Computed values

compound & space group & system & functional & remark & result \\
\hline
orthorhombic ZnAlON & No. 26 & oxygen-site carbon (CO) & r2SCAN with HSE06 band edges & - & unpaired-spin count for q = +1 3; unpaired-spin count for q = 0 2; unpaired-spin count for q = -1 1; unpaired-spin count for q = -2 0.00 \\
cristobalite-like GeSe$_2$ & No. 122 & germanium-site vanadium & r2SCAN+rVV10 with HSE06 band edges & - & unpaired-spin count for q = +1 0.00; unpaired-spin count for q = 0 1; unpaired-spin count for q = -1 2; unpaired-spin count for q = -2 1 \\
wolframite-type MgMoO$_4$ & No. 13 & hydrogen interstitial defect (H$_{i}$) & r2SCAN with HSE06 band edges & further charges may be stable & unpaired-spin count for q = +1 0.00; unpaired-spin count for q = 0 1 \\
monoclinic Ba$_2$Sc$_2$(B$_2$O$_5$)(BO$_3$)$_2$ & No. 15 & barium-on-scandium antisite defect (BaSc), 4a position with (x, y, z) = (0, 0, 0) & r2SCAN with HSE06 band edges & further charges may be stable & unpaired-spin count for q = 0 1; unpaired-spin count for q = -1 0.00 \\